Compound	Space group	Functional	Result
LaYIr4	F-43m	r²SCAN	unscreened free-carrier plasma energy ħω_p 2.36 eV; energy of the lowest-lying plasmon 12.74 eV; plasmonic quality factor −ε1/ε2 at 633 nm 0.42; αs (opaque sample) 34 %; luminous transmittance of a 10 nm thick film 16 %; average interband contribution to Im(ε) in the 800–2500 nm range 64
Sn2AuSr	P21/m, #11	r²SCAN	unscreened free-carrier plasma energy ħω_p 4.09 eV; lowest bare plasma energy over all polarisations 2.30 eV; energy of the lowest-lying plasmon 11.86 eV; αs (opaque sample) 45 %; luminous transmittance of a 10 nm thick film 28 %; width of the hyperbolic frequency range 0.00 eV